## BeCu (space group Pm3̄m), in shear on (112) along [-1-11], other stresses relaxed
r²SCAN results
strain normal to the plane (at 17.5% shear strain): 4.5 %
strain normal to the plane (at 21% shear strain): 5.3 %

## AlMo₃ (space group Pm3̄n), Cr3Si-type structure, in shear on (011) along [100], other stresses relaxed
r²SCAN results
strain normal to the plane (at 1.4% shear strain): 0.0 %
strain normal to the plane (at 3.5% shear strain): 0.0 %
strain normal to the plane (at 7% shear strain): 0.1 %
strain normal to the plane (at 10.5% shear strain): 0.2 %
strain normal to the plane (at 14% shear strain): 0.4 %
strain normal to the plane (at 17.5% shear strain): 0.6 %

## Rh2Si (space group Pnma), Co2Si-type structure, axes b < a < c, in shear on (101) along [010], other stresses relaxed
r²SCAN results
strain normal to the plane (at 1.4% shear strain): 0.0 %
strain normal to the plane (at 3.5% shear strain): 0.2 %
strain normal to the plane (at 7% shear strain): 0.6 %
strain normal to the plane (at 10.5% shear strain): 1.6 %
strain normal to the plane (at 12.2% shear strain): 2.2 %
strain normal to the plane (at 14% shear strain): 2.9 %

## Ge (space group Fd-3m), ordered alloy with Al on 1 of 16 Ge sites, neutral Ge15Al cell of symmetry F-43m, in shear on (111) along [11-2], other stresses relaxed
r²SCAN results
strain normal to the plane (at 1.4% shear strain): 0.0 %
strain normal to the plane (at 3.5% shear strain): -0.1 %
strain normal to the plane (at 7% shear strain): 0.0 %
strain normal to the plane (at 10.5% shear strain): 0.0 %
strain normal to the plane (at 14% shear strain): 0.0 %
strain normal to the plane (at 17.5% shear strain): -0.1 %